Simulation summary

Li4CdN2 (R-3m) | SevenNet-0 (machine-learned potential) | arithmetic mean of the Voigt and Reuss shear moduli 36.80 GPa | Young's modulus (Voigt–Reuss–Hill average) 92.20 GPa | single-crystal elastic constant C11 101.4 GPa | single-crystal elastic constant C12 30.73 GPa | single-crystal elastic constant C13 30.48 GPa | single-crystal elastic constant C33 194.7 GPa
RbCdLaF6 (P312) | SevenNet-0 (machine-learned potential) | arithmetic mean of the Voigt and Reuss shear moduli 9.37 GPa | Young's modulus (Voigt–Reuss–Hill average) 24.40 GPa | single-crystal elastic constant C11 44.01 GPa | single-crystal elastic constant C12 25.57 GPa | single-crystal elastic constant C13 11.32 GPa | single-crystal elastic constant C33 20.98 GPa
Zn4OTe2S (P-42m) | SevenNet-0 (machine-learned potential) | arithmetic mean of the Voigt and Reuss shear moduli 13.96 GPa | Young's modulus (Voigt–Reuss–Hill average) 38.83 GPa | highest phonon frequency at q = 0 for the cell used in the calculation 285.0 cm^-1 | mixing enthalpy with respect to P-43m Zn4OS3 and P-43m Zn4OTe3 38.97 meV atom⁻¹ | polycrystalline Poisson's ratio ν (Hill average) 0.391 | longitudinal sound velocity vl (polycrystalline) 3.859 km s⁻¹
Mg6Si2N (Fm-3m) | PET-OMAD-S (machine-learned potential) | arithmetic mean of the Voigt and Reuss shear moduli 40.94 GPa | Young's modulus (Voigt–Reuss–Hill average) 100.8 GPa | single-crystal elastic constant C11 110.7 GPa | single-crystal elastic constant C12 38.30 GPa | single-crystal elastic constant C44 44.45 GPa | polycrystalline Poisson's ratio ν (Hill average) 0.231
Hf3Co2In3 (P-62m) | MACE-MPA-0 (machine-learned potential) | arithmetic mean of the Voigt and Reuss shear moduli 57.06 GPa | Young's modulus (Voigt–Reuss–Hill average) 148.1 GPa | single-crystal elastic constant C11 200.0 GPa | single-crystal elastic constant C12 97.28 GPa | single-crystal elastic constant C13 83.09 GPa | single-crystal elastic constant C33 175.3 GPa
Cd3HgS2Se2 (R3m) | GGA-PBEsol | arithmetic mean of the Voigt and Reuss shear moduli 16.04 GPa | Young's modulus (Voigt–Reuss–Hill average) 43.93 GPa | single-crystal elastic constant C11 83.01 GPa | single-crystal elastic constant C12 44.92 GPa | single-crystal elastic constant C13 39.87 GPa
Fe5Ge (P-3m1) | PET-OMat-S (machine-learned potential) | arithmetic mean of the Voigt and Reuss shear moduli 65.43 GPa | Young's modulus (Voigt–Reuss–Hill average) 169.7 GPa | single-crystal elastic constant C11 269.7 GPa | single-crystal elastic constant C12 95.59 GPa | single-crystal elastic constant C13 61.79 GPa | single-crystal elastic constant C33 275.6 GPa
Hg2Zn5S5Te2 (R3m) | GGA-PBEsol | arithmetic mean of the Voigt and Reuss shear moduli 23.24 GPa | Young's modulus (Voigt–Reuss–Hill average) 61.92 GPa | single-crystal elastic constant C11 91.53 GPa | single-crystal elastic constant C12 47.49 GPa | single-crystal elastic constant C13 40.51 GPa | single-crystal elastic constant C33 114.2 GPa
VMo2AlN4 (P3m1) | PET-OMAD-S (machine-learned potential) | arithmetic mean of the Voigt and Reuss shear moduli 47.84 GPa | Young's modulus (Voigt–Reuss–Hill average) 134.4 GPa | single-crystal elastic constant C11 292.1 GPa | single-crystal elastic constant C12 221.4 GPa | single-crystal elastic constant C13 193.8 GPa | single-crystal elastic constant C33 321.2 GPa
YIn2ScO6 (P1) | r²SCAN | arithmetic mean of the Voigt and Reuss shear moduli 62.61 GPa | Young's modulus (Voigt–Reuss–Hill average) 166.5 GPa | polycrystalline Poisson's ratio ν (Hill average) 0.329 | longitudinal sound velocity vl (polycrystalline) 6.540 km s⁻¹ | isotropic aggregate VS 3.299 km s⁻¹
LiCuGa2SeS3 (Cm) | PET-OMat-S (machine-learned potential) | arithmetic mean of the Voigt and Reuss shear moduli 29.24 GPa | Young's modulus (Voigt–Reuss–Hill average) 74.98 GPa | highest phonon frequency at q = 0 for the cell used in the calculation 406.1 cm^-1 | mixing enthalpy with respect to I-42m LiCuGa2Se4 and I-42m LiCuGa2S4 4.120 meV atom⁻¹ | polycrystalline Poisson's ratio ν (Hill average) 0.282 | longitudinal sound velocity vl (polycrystalline) 4.950 km s⁻¹
RbLiZnF6 (P312) | PET-MAD-S 1.6 (machine-learned potential) | arithmetic mean of the Voigt and Reuss shear moduli 11.75 GPa | Young's modulus (Voigt–Reuss–Hill average) 30.75 GPa | single-crystal elastic constant C11 43.34 GPa | single-crystal elastic constant C12 20.52 GPa | single-crystal elastic constant C13 17.38 GPa | single-crystal elastic constant C33 44.26 GPa
YZrSb (P4/nmm) | SevenNet-0 (machine-learned potential) | arithmetic mean of the Voigt and Reuss shear moduli 24.58 GPa | Young's modulus (Voigt–Reuss–Hill average) 66.92 GPa | single-crystal elastic constant C11 98.69 GPa | single-crystal elastic constant C12 74.48 GPa | single-crystal elastic constant C13 64.63 GPa | single-crystal elastic constant C33 119.3 GPa
BaPtAs2 (P2/m) | MACE-MPA-0 (machine-learned potential) | arithmetic mean of the Voigt and Reuss shear moduli 22.86 GPa | Young's modulus (Voigt–Reuss–Hill average) 59.82 GPa | polycrystalline Poisson's ratio ν (Hill average) 0.309 | longitudinal sound velocity vl (polycrystalline) 3.295 km s⁻¹ | isotropic aggregate VS 1.734 km s⁻¹ | θD^el 194.0 K
In3Ga3Se2STe3 (P1) | rVV10 | arithmetic mean of the Voigt and Reuss shear moduli 13.18 GPa | Young's modulus (Voigt–Reuss–Hill average) 33.23 GPa | highest phonon frequency at q = 0 for the cell used in the calculation 270.1 cm^-1 | mixing enthalpy with respect to Cm InGaSeTe and Cm InGaSTe -0.079 meV atom⁻¹ | polycrystalline Poisson's ratio ν (Hill average) 0.260
TiWMo2Si8 (Pmmm) | PET-OMat-S (machine-learned potential) | arithmetic mean of the Voigt and Reuss shear moduli 147.3 GPa | Young's modulus (Voigt–Reuss–Hill average) 349.4 GPa | polycrystalline Poisson's ratio ν (Hill average) 0.186 | longitudinal sound velocity vl (polycrystalline) 7.642 km s⁻¹ | isotropic aggregate VS 4.747 km s⁻¹ | θD^el 650.7 K
Ca2Mg3Zn (R-3m) | PET-OMAD-S (machine-learned potential) | arithmetic mean of the Voigt and Reuss shear moduli 18.22 GPa | Young's modulus (Voigt–Reuss–Hill average) 45.73 GPa | single-crystal elastic constant C11 55.96 GPa | single-crystal elastic constant C12 19.24 GPa | single-crystal elastic constant C13 17.32 GPa | single-crystal elastic constant C33 60.51 GPa
RuGa2Al6 (P-62m) | PET-OMat-S (machine-learned potential) | arithmetic mean of the Voigt and Reuss shear moduli 35.47 GPa | Young's modulus (Voigt–Reuss–Hill average) 93.51 GPa | single-crystal elastic constant C11 151.7 GPa | single-crystal elastic constant C12 65.63 GPa | single-crystal elastic constant C13 66.02 GPa | single-crystal elastic constant C33 94.98 GPa
ordered CdAs1.5P0.5 (C2) | GGA-PBEsol | arithmetic mean of the Voigt and Reuss shear moduli 22.07 GPa | Young's modulus (Voigt–Reuss–Hill average) 57.17 GPa | highest phonon frequency at q = 0 for the cell used in the calculation 361.7 cm^-1 | mixing enthalpy with respect to I4122 CdAs2 and I4122 CdP2 11.05 meV atom⁻¹ | polycrystalline Poisson's ratio ν (Hill average) 0.295 | longitudinal sound velocity vl (polycrystalline) 3.694 km s⁻¹
AgAuN4Te2 (P-1) | HSE06+D3(BJ) | arithmetic mean of the Voigt and Reuss shear moduli 3.58 GPa | Young's modulus (Voigt–Reuss–Hill average) 9.51 GPa | highest phonon frequency at q = 0 for the cell used in the calculation 2464 cm^-1 | polycrystalline Poisson's ratio ν (Hill average) 0.327
KAgSnF6 (P312) | BLYP | arithmetic mean of the Voigt and Reuss shear moduli 9.69 GPa | Young's modulus (Voigt–Reuss–Hill average) 25.70 GPa | single-crystal elastic constant C11 51.59 GPa | single-crystal elastic constant C12 32.68 GPa | single-crystal elastic constant C13 16.31 GPa
ZrNbSi2As2 (P4mm) | PET-OMat-S (machine-learned potential) | arithmetic mean of the Voigt and Reuss shear moduli 82.10 GPa | Young's modulus (Voigt–Reuss–Hill average) 203.3 GPa | single-crystal elastic constant C11 233.9 GPa | single-crystal elastic constant C12 69.50 GPa | single-crystal elastic constant C13 79.09 GPa | single-crystal elastic constant C33 244.1 GPa
CsScSe2 (P-3m1) | PET-OMAD-S (machine-learned potential) | arithmetic mean of the Voigt and Reuss shear moduli 22.82 GPa | Young's modulus (Voigt–Reuss–Hill average) 57.63 GPa | single-crystal elastic constant C11 67.67 GPa | single-crystal elastic constant C12 23.90 GPa | single-crystal elastic constant C13 21.40 GPa | single-crystal elastic constant C33 99.84 GPa
Ba4Tl3InBi3As (Cm) | MACE-MPA-0+D3(BJ) (machine-learned potential) | arithmetic mean of the Voigt and Reuss shear moduli 16.13 GPa | Young's modulus (Voigt–Reuss–Hill average) 41.02 GPa | highest phonon frequency at q = 0 for the cell used in the calculation 122.6 cm^-1 | mixing enthalpy with respect to Cm Ba4Tl3InAs4 and Cm Ba4Tl3InBi4 8.221 meV atom⁻¹ | polycrystalline Poisson's ratio ν (Hill average) 0.272 | longitudinal sound velocity vl (polycrystalline) 2.649 km s⁻¹